Simulation summary

## amorphous indium gallium oxide with an atomic In:Ga ratio of 1:2, Ga atom (bonded to 4 O at 1.80 to 1.93 Å), quenched sample no. 8, free of defects
LAK on r2SCAN geometries results
remark: such values missed their lab check; a learned potential made the glass
nuclear quadrupole coupling constant C_Q of ⁷¹Ga: 22.7 MHz

## amorphous gallium zinc oxide with an atomic Ga:Zn ratio of 5:1, Ga atom (bonded to 4 O at 1.80 to 1.89 Å) (the 2nd highest in coupling of 3 such), quenched sample no. 7, free of defects
r2SCAN with semicore states results
remark: such values missed their lab check; a learned potential made the glass
nuclear quadrupole coupling constant C_Q of ⁷¹Ga: 23.1 MHz

## amorphous In-Ga oxide (In:Ga = 1:5), Ga atom (bonded to 5 O; 3.87 Å from the defect) at interstitial H (charge +1; as a hydroxyl; nearest metals Ga at 2.4 Å, Ga at 2.5 Å, Ga at 2.9 Å, In at 3.0 Å and Ga at 3.1 Å)
LAK on r2SCAN geometries results
remark: such values missed their lab check; a learned potential made the glass; includes a lasting rearrangement of the glass
nuclear quadrupole coupling constant C_Q of ⁷¹Ga: 10.1 MHz

## amorphous-phase InGaZnO4, Ga atom (bonded to 4 O; 3.59 Å from the defect) at an O vacancy (charge +2; the missing O was bonded to 1 In, 1 Ga and 2 Zn; nearest metals Zn at 2.2 Å, Zn at 2.4 Å, Ga at 2.5 Å, In at 2.6 Å and Ga at 3.5 Å)
HSE06 on r2SCAN geometries results
remark: such values missed their lab check; a learned potential made the glass
nuclear quadrupole coupling constant C_Q of ⁷¹Ga: 17.1 MHz

## amorphous gallium zinc oxide with an atomic Ga:Zn ratio of 2:1, Ga atom (bonded to 4 O; 2.74 Å from the defect) at interstitial H (charge -1; as a hydroxyl; nearest metals Zn at 2.3 Å, Ga at 2.4 Å, Ga at 2.5 Å, Ga at 2.7 Å and Ga at 2.8 Å)
DFT-r2SCAN results
remark: such values missed their lab check; a learned potential made the glass; metals trap two of the electrons; includes a lasting rearrangement of the glass
nuclear quadrupole coupling constant C_Q of ⁷¹Ga: 30.0 MHz
asymmetry ηQ of the quadrupole coupling tensor: 0.77

## amorphous multicomponent oxide with In, Ga and Zn cations in a mole ratio of 3:2:1, Ga atom (bonded to 4 O; 3.44 Å from the defect) at interstitial H (charge -1; as H on metal; nearest metals Zn at 1.8 Å, In at 1.8 Å, In at 2.7 Å, Zn at 3.3 Å and Zn at 3.3 Å)
HSE06 on r2SCAN geometries results
remark: such values missed their lab check; a learned potential made the glass; usually not the lowest form at this charge
nuclear quadrupole coupling constant C_Q of ⁷¹Ga: 22.7 MHz

## amorphous gallium zinc oxide with an atomic Ga:Zn ratio of 1:1, Ga atom (bonded to 5 O; 2.59 Å from the defect) at interstitial H (charge -1; as a hydroxyl; nearest metals Ga at 2.5 Å, Ga at 2.6 Å, Zn at 2.6 Å, Zn at 2.9 Å and Zn at 3.4 Å)
LAK on r2SCAN geometries results
remark: such values missed their lab check; a learned potential made the glass; metals trap two of the electrons; includes a lasting rearrangement of the glass
nuclear quadrupole coupling constant C_Q of ⁷¹Ga: -5.2 MHz

## amorphous-phase Ga2O3, Ga atom (bonded to 4 O; to 5 O without the defect; 2.20 Å from the defect) at an O vacancy holding one H (charge +1; as H on metal; the missing O was bonded to 3 Ga; nearest metals Ga at 2.0 Å, Ga at 2.0 Å, Ga at 2.2 Å, Ga at 3.1 Å and Ga at 3.3 Å)
HSE06 on r2SCAN geometries results
remark: such values missed their lab check; a learned potential made the glass
nuclear quadrupole coupling constant C_Q of ⁷¹Ga: 22.8 MHz

## amorphous multicomponent oxide with In, Ga and Zn cations in a mole ratio of 2:3:1, Ga atom (bonded to 4 O; 3.96 Å from the defect) at interstitial H (charge -1; as a hydroxyl; nearest metals Ga at 2.6 Å, Ga at 2.6 Å, Ga at 2.8 Å, Ga at 3.4 Å and Zn at 3.4 Å)
LAK on r2SCAN geometries results
remark: such values missed their lab check; a learned potential made the glass; it may ionize in a larger cell; metals trap two of the electrons, and in HSE06 such forms are almost never as stable as charge +1
nuclear quadrupole coupling constant C_Q of ⁷¹Ga: 17.1 MHz

## amorphous multicomponent oxide with In, Ga and Zn cations in a mole ratio of 1:3:6, Ga atom (bonded to 4 O at 1.81 to 1.90 Å), quenched sample no. 7, free of defects
LAK on r2SCAN geometries results
remark: such values missed their lab check; a learned potential made the glass; the sign means little, as η is near 1
nuclear quadrupole coupling constant C_Q of ⁷¹Ga: -12.3 MHz

## amorphous indium gallium oxide with an atomic In:Ga ratio of 2:1, Ga atom (neighbours O at 1.84, 1.86, 1.96 and 2.03 Å; H at 1.75 Å; nearest metal In at 2.97 Å; 1.75 Å from the defect) at an O vacancy holding one H (charge +1; as H on metal; the missing O was bonded to 2 In and 2 Ga; nearest metals Ga at 2.0 Å, In at 2.0 Å, In at 2.2 Å, Ga at 2.5 Å and Ga at 3.7 Å)
LAK on r2SCAN geometries results
remark: such values missed their lab check; a learned potential made the glass
nuclear quadrupole coupling constant C_Q of ⁷¹Ga: -10.1 MHz
asymmetry ηQ of the quadrupole coupling tensor: 0.31

## amorphous multicomponent oxide with In, Ga and Zn cations in a mole ratio of 3:1:1, Ga atom (with a share of the trapped electrons; neighbours O at 1.89, 1.91 and 1.93 Å; nearest metal Zn at 2.43 Å; 4.11 Å from the defect) at interstitial H (charge -1; as a hydroxyl; nearest metals In at 2.6 Å, Zn at 2.8 Å, In at 2.8 Å, In at 2.9 Å and In at 3.0 Å)
LAK on r2SCAN geometries results
remark: such values missed their lab check; a learned potential made the glass; it may ionize in a larger cell; metals trap two of the electrons, and in HSE06 such forms are almost never as stable as charge +1; includes a lasting rearrangement of the glass
nuclear quadrupole coupling constant C_Q of ⁷¹Ga: -22.6 MHz
asymmetry ηQ of the quadrupole coupling tensor: 0.40

## amorphous In-Ga oxide (In:Ga = 1:1), Ga atom (bonded to 4 O; 3.65 Å from the defect) at two interstitial H from a split H2 (charge 0; as one H on metal and a hydroxyl; the metals nearest to either H are In at 1.8 Å, Ga at 2.3 Å, In at 2.7 Å, In at 2.7 Å and In at 2.8 Å)
DFT-r2SCAN results
remark: such values missed their lab check; a learned potential made the glass
nuclear quadrupole coupling constant C_Q of ⁷¹Ga: -17.4 MHz
asymmetry ηQ of the quadrupole coupling tensor: 0.63

## amorphous multicomponent oxide with In, Ga and Zn cations in a mole ratio of 1:3:2, Ga atom (bonded to 4 O; 2.60 Å from the defect) at interstitial H (charge -1; as H on metal; nearest metals Zn at 1.7 Å, Zn at 1.7 Å, Ga at 2.6 Å, Ga at 3.0 Å and Zn at 3.6 Å)
HSE06 on r2SCAN geometries results
remark: such values missed their lab check; a learned potential made the glass; usually not the lowest form at this charge
nuclear quadrupole coupling constant C_Q of ⁷¹Ga: 7.0 MHz

## amorphous multicomponent oxide with In, Ga and Zn cations in a mole ratio of 3:1:2, Ga atom (neighbours O at 1.83, 1.87, 2.00 and 2.11 Å; H at 1.71 Å; nearest metal In at 2.87 Å; 1.71 Å from the defect) at an O vacancy holding one H (charge +1; as H on metal; the missing O was bonded to 3 In and 1 Ga; nearest metals Ga at 1.9 Å, In at 2.2 Å, In at 2.3 Å, In at 2.7 Å and Zn at 3.0 Å)
DFT-r2SCAN results
remark: such values missed their lab check; a learned potential made the glass
nuclear quadrupole coupling constant C_Q of ⁷¹Ga: -20.6 MHz
asymmetry ηQ of the quadrupole coupling tensor: 0.64

## amorphous Ga-Zn oxide (Ga:Zn = 1:2), Ga atom (with a share of the trapped electrons; neighbours O at 1.90, 1.90, 2.08 and 2.12 Å; nearest metal Zn at 2.85 Å; 1.8 Å from the defect) at an O vacancy (charge 0; the missing O was bonded to 1 Ga and 3 Zn; nearest metals Zn at 1.6 Å, Zn at 1.7 Å, Ga at 1.8 Å, Zn at 2.3 Å and Zn at 3.5 Å)
DFT-r2SCAN results
remark: such values missed their lab check; a learned potential made the glass; the sign means little, as η is near 1
nuclear quadrupole coupling constant C_Q of ⁷¹Ga: 7.5 MHz
asymmetry ηQ of the quadrupole coupling tensor: 0.93

## amorphous multicomponent oxide with In, Ga and Zn cations in a mole ratio of 1:4:1, Ga atom (bonded to 4 O at 1.80 to 1.84 Å), quenched sample no. 4, free of defects
r2SCAN with semicore states results
remark: such values missed their lab check; a learned potential made the glass
nuclear quadrupole coupling constant C_Q of ⁷¹Ga: 13.1 MHz

## amorphous multicomponent oxide with In, Ga and Zn cations in a mole ratio of 1:2:1, Ga atom (bonded to 5 O at 1.82 to 2.28 Å), quenched sample no. 6, free of defects
r2SCAN with semicore states results
remark: such values missed their lab check; a learned potential made the glass; the sign means little, as η is near 1
nuclear quadrupole coupling constant C_Q of ⁷¹Ga: -27.6 MHz

## amorphous Ga-Zn oxide (Ga:Zn = 1:5), Ga atom (bonded to 4 O; 3.21 Å from the defect) at an O vacancy holding one H (charge -1; as H on metal; the missing O was bonded to 4 Zn; nearest metals Zn at 1.6 Å, Zn at 1.8 Å, Zn at 2.1 Å, Zn at 2.3 Å and Zn at 3.1 Å)
HSE06 on r2SCAN geometries results
remark: such values missed their lab check; a learned potential made the glass; it may ionize in a larger cell; metals trap two of the electrons, and in HSE06 such forms are almost never as stable as charge +1; the sign means little, as η is near 1
nuclear quadrupole coupling constant C_Q of ⁷¹Ga: 11.4 MHz

## amorphous In-Ga-Zn oxide (In:Ga:Zn = 1:1:2), Ga atom (bonded to 4 O; 2.27 Å from the defect) at interstitial H (charge -1; as a hydroxyl; nearest metals Ga at 2.3 Å, Zn at 2.4 Å, In at 3.0 Å, Ga at 3.1 Å and In at 3.1 Å)
LAK on r2SCAN geometries results
remark: such values missed their lab check; a learned potential made the glass; it may ionize in a larger cell; metals trap two of the electrons, and in HSE06 such forms are almost never as stable as charge +1
nuclear quadrupole coupling constant C_Q of ⁷¹Ga: 15.1 MHz